First-principles data

Calculations on LaPt on amorphous SiO2 with DFT-r2SCAN (remark: a learned potential made the glass) yield an effective workfunction Φ_eff of 3.023 eV and a vacuum WF of the gate electrode with the dielectric removed of 2.488 eV.
Calculations on a P2_1/c Ba2Bi2O5(10-1)/P4mm PbTiO3(100) stack with r2SCAN+rVV10 yield a separation work of 1.33 J/m², a minimum distance across the interface d_min of 1.84 Å and an interface dipole barrier of -1.95 eV.